DFT results

Formula; Symmetry; Theory; Result
Ti2Mo2Ni; I4/mmm; r²SCAN; "Ti 3d orbital occupancy per atom 2.8; DOS-weighted average of E − EF over occupied Ti 3d states -2.11 eV; Mo 4d orbital occupancy per atom 5.3; DOS-weighted average of E − EF over occupied Mo 4d states -2.49 eV; Ni 3d orbital occupancy per atom 8.8; DOS-weighted average of E − EF over occupied Ni 3d states -2.51 eV"
In₆Y₅; Immm, orthorhombic; r²SCAN; "L* (CIELAB colour) 79; a* -1; color parameter b* -3; CIELAB chroma C* 3"
Ca2CePaP4; P2/m; r²SCAN; theoretical electronic band gap Eg with SOC included 0.00 eV
C10H10Li2O8S2; P21/c; r2SCAN+rVV10; "stiffness coefficient c11 70.9 GPa; stiffness coefficient c12 14.7 GPa; stiffness coefficient c13 12.3 GPa; stiffness coefficient c22 42.3 GPa; stiffness coefficient c23 17.4 GPa; stiffness coefficient c33 40.4 GPa"
Ce₃La₂N₆Y; C2/m, monoclinic; r²SCAN; atomic volume 16.7 Å^3/atom
FeRh₄Ti₃; C2/m, monoclinic; r2SCAN with spin–orbit coupling; "MCA constant 0.42 MJ/m³; E_MCA 0.30 meV per magnetic atom; magnetocrystalline anisotropy field μ₀H_A 3.2 T; κ (magnetic hardness) 2.22; BH_max limit 21 kJ/m³; spin part of the magnetisation 0.33 T"
Fe₂RhTi₃; P4/mmm, tetragonal; r²SCAN; ΔHf -0.45 eV per atom
Heusler AlAu₂Mn; -; r²SCAN; "imaginary part of the interband dielectric function at 3 eV 11; imaginary part of the interband dielectric function at 5 eV 6.7"
La2PtSi2; C2/m; r²SCAN; "Si 3p orbital occupancy per atom 2.9; DOS-weighted average of E − EF over occupied Si 3p states -2.63 eV"
ScIr6Al5; Immm; r²SCAN; "L* (CIELAB colour) 72; a* 0.00; color parameter b* 2; CIELAB chroma C* 2"
CH₆MnN₁₀; P2₁/c, monoclinic; r2SCAN+rVV10 shifted to the HSE06 gap; "refractive index along the b axis at 589 nm 1.70; refractive index n for 589 nm light polarised at 46° to the c axis 1.96; index of refraction at 34° to the a-axis for a wavelength of 589 nm 2.15"
K4CdAs2; R-3m; HSE; theoretical bandgap 1.28 eV
GaMg₄Ni; C2/c, monoclinic; r²SCAN; "imaginary part of the interband dielectric function at 3 eV 10; imaginary part of the interband dielectric function at 5 eV 2.4"
Nd₂PmRb₃S₆; C2/m, monoclinic; r2SCAN+rVV10; "average partial charge on rubidium by Bader partitioning 0.80 e; average partial charge on neodymium by Bader partitioning 1.96 e; average partial charge on promethium by Bader partitioning 1.96 e; average partial charge on sulfur by Bader partitioning -1.38 e"
Cu₂Ga₂Hf; P4/nmm, tetragonal; r²SCAN; "hafnium 5d density of states at the Fermi energy per eV per hafnium atom 0.89; copper 3d density of states at the Fermi energy per eV per copper atom 0.11; gallium 4s density of states at the Fermi energy per eV per gallium atom 0.022; gallium 4p density of states at the Fermi energy per eV per gallium atom 0.26"
Gd3InO6; Cmc21; r²SCAN; "average partial charge on gadolinium by Bader partitioning 2.15 e; average partial charge on indium by Bader partitioning 1.77 e; average partial charge on oxygen by Bader partitioning -1.37 e"